Task: estimate the DFT-r2SCAN result for TiVCN (space group R3m).
Answer: crystal density 5.579 g/cc, mean nearest-neighbour (NN) spacing 2.085 Å, unit-cell edge length a 2.967 Å, unit-cell parameter c 14.62 Å and average nearest-neighbor distance at the 6-coordinate V site 2.086 Å